Calculated properties

- tetragonal Ti₄NbRu₅ (101) surface (space group P4/m, no. 83), 5.6 Å slab: DFT (LDA) work function 3.65 eV
- monoclinic YScTa₂O₈ (space group P2, no. 3): DFT (PBE) directional harmonic mean hole mass ⟨1/mh*⟩⁻¹ 2.642 m0
- rhombohedral BeZnS₂ (space group R3m, no. 160): hybrid DFT (HSE06) computed E_gap 3.84 eV
- rhombohedral NbMoAl₁₀ (space group R-3, no. 148): PET-OMat-S (machine-learned potential) single-crystal elastic constant C44 98.42 GPa, isotropic Poisson ratio (VRH) 0.195
- monoclinic Mn₃Fe₂Pt₃Ni₄ (space group Pm, no. 6): PET-OMat-S (machine-learned potential) (remark: not the ground state) bulk modulus B 136 GPa
- orthorhombic CoIrSi₂ (space group Pmn2₁, no. 31): DFT (PBEsol) near-Fermi-level density of states (DOS, window half-width ≈ 0.4 eV) 0.417 states/eV per atom, alloy formation enthalpy from the Pnma parent compounds IrSi and CoSi 15.78 meV atom⁻¹
- CuTe, As substituting for Te in a sheet, 1 in 16: DFT (PBEsol) near-Fermi-level density of states (DOS, window half-width ≈ 0.4 eV) 0.331 states/eV per atom
- tetragonal Fe₂B (space group I4/mcm, no. 140), neutral iron vacancy, 24 atoms/cell: DFT (PBEsol) near-Fermi-level density of states (DOS, window half-width ≈ 0.4 eV) 0.878 states/eV per atom, spin polarization P close to the Fermi level -6.86 %, total spin moment ms of the cell 23.77 Bohr magnetons, largest atomic spin magnetic moment 1.986 Bohr magnetons
- hexagonal MoN (space group P6₃/mmc, no. 194), titanium incorporated on the molybdenum sublattice (site 1 of 2), 1 out of 16: DFT (PBE) ΔE_sub -3.04 eV
- hexagonal TaNb₂N₃ (space group P-6m2, no. 187), neutral tantalum vacancy, 24 atoms/cell: DFT (PBEsol) near-Fermi-level density of states (DOS, window half-width ≈ 0.4 eV) 0.278 states/eV per atom
- hexagonal HfNbC₂ (11-20) surface (space group P-6m2, no. 187), 4.8 Å slab: DFT (PBE) near-Fermi-level density of states (DOS, window half-width ≈ 0.2 eV) 0.664 states/eV per atom
- TiCd (space group P4/nmm), (100) surface, 8.6 Å film: DFT (PBE) near-Fermi-level density of states (DOS, window half-width ≈ 0.2 eV) 1.062 states/eV per atom
- monoclinic Si₄C (space group Cm, no. 8), neutral silicon vacancy (site 1 of 8), 30 atoms/cell: DFT (r2SCAN) near-Fermi-level density of states (DOS, window half-width ≈ 0.4 eV) 0.166 states/eV per atom
- orthorhombic HfTiN (100) surface (space group Pmn2₁, no. 31), 6.2 Å slab: DFT (PBE) (remark: doubtful: it includes the strain energy of another functional's geometry) surface energy per unit area 2.41 J/m2
- half-Heusler LiZnP: PBEsol+D3(BJ) CBM effective mass 0.31 m0
- monoclinic Cd₅Zn₃S₄Se₄ (space group Cm, no. 8), gallium incorporated on the cadmium sublattice (site 1 of 5), x_Ga = 20%: DFT (r2SCAN) lattice constant a 26.57 Å, unit-cell parameter b 4.239 Å, length of lattice vector c 6.978 Å, ⟨dNN⟩ (dopant site, 4-fold coordination) 2.428 Å, relative change in volume per atom -1.109 %
- rhombohedral CuAgTi₃TeP₆O₂₄ (space group R3, no. 146): MACE-MPA-0 (machine-learned potential) average volume per atom 13.6 Å3/atom
- rhombohedral Bi₂S₃ (space group R-3m, no. 166), nanosheet, layer count 1: r²SCAN+D3(BJ) cleaving energy 0.30 J/m2
- monoclinic Al₆Sb₂PAs₃ (space group Cm, no. 8): DFT (PBEsol) directional harmonic mean hole mass ⟨1/mh*⟩⁻¹ 0.233 m0
- tetragonal Sc₄AlN₅ (110) surface (space group I4/mmm, no. 139), 8.9 Å slab: DFT (PBE) electron affinity (EA) 3.13 eV
- Ga2SeS (space group P3m1), sheet, 3 layers: PBE+D3(BJ) (remark: doubtful) electron affinity (EA) 3.77 eV
- tetragonal Ta₄N₅ (space group I4/m, no. 87): DFT (r2SCAN) near-Fermi-level density of states (DOS, window half-width ≈ 0.2 eV) 0.162 states/eV per atom
- rhombohedral ZnCdC₂O₆ (space group R-3, no. 148): PBEsol+D3(BJ) average volume per atom 10.2 Å3/atom
- Al (space group Fm-3m), neutral N interstitial, 27-atom cell, from the pure elements: DFT (PBE) (remark: doubtful) E_form -0.70 eV